According to r2SCAN (on a learned potential's structures, which DFT didn't relax again where its forces were small, with any size correction from that potential's own relaxations), NaCN2H in Pbcm, no. 57 has a sodium vacancy migration energy for three-dimensional diffusion of 0.96 eV.
At the r2SCAN (on a learned potential's structures, which DFT didn't relax again where its forces were small, with any size correction from that potential's own relaxations) level, Na3AsS4 in P-42_1c, no. 114 (ion: Na, by: vacancy, directions: 3) shows a sodium vacancy migration energy for three-dimensional diffusion of 0.11 eV.